Task: estimate the r2SCAN meta-GGA result for ScHfSi2 in P2_1/m, no. 11.
Answer: total magnetic moment per atom 0.00 μB per atom

Q: What does r2SCAN+U give for Fe2TiO4 in C2/c, no. 15?
A: The largest atom-resolved magnetic moment is 3.40 μB, the magnetisation μ0M is 0.00 T and the FM stabilisation energy against the most favourable competing order is -35 meV per magnetic atom.
In the lab, Fe2TiO4 (phase not stated) shows an ordered moment of 4.2 μB (for Fe, 4.2 K). In the lab, Fe2TiO4 (spinel, Fd-3m) shows a saturation moment per atom of 0.0514 μB.

Q: What does derived from r2SCAN and from the RPA on formation and cohesion (on r2SCAN's orbitals) give for AgAlTe2 in I-42d, no. 122?
A: The RPA correction to the DFT formation energy is -0.042 eV atom⁻¹.

Q: What does r2SCAN meta-GGA give for a (031)-oriented MgCoGa surface in Imma, no. 74?
A: The surface energy per unit area is 1.34 J m-2.

Task: estimate the r2SCAN meta-GGA result for the (10-12) surface of Zr3Tc2Zn in P-3m1.
Answer: E_vac − EF 4.17 eV

Q: What does r2SCAN meta-GGA give for a (310)-oriented HfZr4C4 surface in I4/m, no. 87?
A: The surface energy per unit area is 1.90 J m-2.

Q: What does r2SCAN meta-GGA give for U3Co2Ge7 in Cmmm?
A: The calculated density is 10.21 g/cm³, the decomposition energy (negative if stable) is -21 meV per atom, the E_coh per atom is 4.81 eV atom⁻¹ and the Fermi-level density of states is 0.40 per eV per atom.

Q: What does rev-vdW-DF2 give for Sb2TeS2 in C2/m, no. 12?
A: The inter-chain binding energy per unit length is 447 meV/Å and the ΔE (isolated chain − lowest-energy solid) is 542 meV/Å.

Task: estimate the r2SCAN+rVV10 result for AgAl3As2Te2 in P-4m2, no. 115.
Answer: calculated energy band gap 1.12 eV

Task: estimate the r2SCAN+U result for Cu2NiSiO5 in C2/c, no. 15.
Answer: calculated density 4.77 g/cm³ and decomposition energy (negative if stable) 180 meV per atom

Q: What does HSE06 hybrid DFT give for Tl2SnAs2Se6 in P-3, no. 147?
A: The calculated smallest direct gap is 1.37 eV.

Task: estimate the r2SCAN meta-GGA result for C14 MgCo2.
Answer: total magnetic moment per atom 1.07 μB per atom

Q: What does r2SCAN+rVV10 give for the (021) surface of Cu4Te3S in Pmn21 (remark: perhaps lowered by a distortion)?
A: The surface energy per unit area is 0.50 J m-2.

Q: What does r2SCANh give for Sr2FeAlO6 in P4/mmm, no. 123?
A: The average volume per atom is 10.9 Å³/atom.

Task: estimate the HSE06 hybrid DFT result for (ClOF2)(AsF6) in Pna21.
Answer: calculated smallest direct gap 5.83 eV

Q: What does r2SCAN+rVV10 give for Hg3Te2Br2 in I213?
A: The G is 6 GPa and the elastic modulus (E) is 17 GPa.

Q: What does diffusion Monte Carlo on cohesion (with LDA's fixed nodes, against r2SCAN) give for ordered Sc0.125Al0.875N in Cm, no. 8?
A: The cohesive energy correction ΔE_coh from diffusion quantum Monte Carlo is 0.03 eV atom⁻¹.

Q: What does r2SCAN meta-GGA give for Tb2NiB10 in Pbam, no. 55 (remark: 4f moments left out)?
A: The total magnetic moment per atom is 0.00 μB per atom.

Q: What does r2SCAN meta-GGA give for a (114)-oriented BaPt2As2 surface in I4/mmm, no. 139?
A: The E_vac − EF is 3.74 eV.

Task: estimate the the RPA on formation and cohesion (on r2SCAN's orbitals) result for ordered ScSe0.25S0.75 in Cmmm, no. 65.
Answer: cohesive energy E_coh from ACFDT-RPA 5.26 eV atom⁻¹ and energy of formation from the elements within the RPA -1.97 eV atom⁻¹

Task: estimate the r2SCAN meta-GGA result for MgC2 in P4_2/mnm, no. 136.
Answer: B0 83 GPa

Task: estimate the r2SCAN meta-GGA result for CoGe2 in I4/mcm.
Answer: B0 144 GPa

Task: estimate the r2SCAN meta-GGA result for Cs2S3 in Cmc2_1, no. 36.
Answer: B0 13 GPa

Q: What does r2SCAN meta-GGA give for the (105) surface of W2Al in I4/mmm?
A: The surface energy per unit area is 2.69 J m-2.

Q: What does r2SCAN meta-GGA give for Sr4Zr3O10 in I4/mmm, no. 139?
A: The calculated density is 5.19 g/cm³, the decomposition energy (negative if stable) is 40 meV per atom and the E_coh per atom is 6.58 eV atom⁻¹.

Q: What does diffusion Monte Carlo on cohesion (with LDA's fixed nodes) give for BaSbO2I in Cmcm, no. 63?
A: The E_coh (DMC) is 4.33 eV atom⁻¹.

Task: estimate the r2SCAN+rVV10 result for a (100)-oriented HAsO3 surface in P2_1/c, no. 14.
Answer: surface energy per unit area 0.14 J m-2

Q: What does r2SCAN meta-GGA give for NaSbF6 in Fm-3m, no. 225?
A: The B0 is 25 GPa.

Task: estimate the r2SCAN+rVV10 result for Ac3SiTe2 in Fddd, no. 70.
Answer: average volume per atom 36.6 Å³/atom

Task: estimate the PBEsol+DMFT at 600 K with a fixed double counting result for CoNb3S6 in P6_322, no. 182.
Answer: proportion of states on the magnetic ions at the poorer edge of the DMFT band gap, defined as 0 if the gap is absent or set by a broad band 0.00 %

Q: What does PBEsol+DMFT at 600 K, paramagnetic give for GaIr2O6 in P42/mnm (double counting: following, bands: pbesol, kelvin: 600)?
A: The band gap of the paramagnetic state from DMFT is 0.0 eV, the m*/m_band (DMFT) is 1.35, the DMFT Sommerfeld coefficient per mole of formula units is 12.5 mJ/(mol K²), the largest long-lived local moment of the paramagnet along a single axis from dynamical mean-field theory is 0.30 μB and the maximum instantaneous local moment along a single axis (DMFT) is 1.43 μB.

Q: What does diffusion Monte Carlo on cohesion (with LDA's fixed nodes) give for Na8As2Te in Immm, no. 71?
A: The E_coh (DMC) is 2.23 eV atom⁻¹.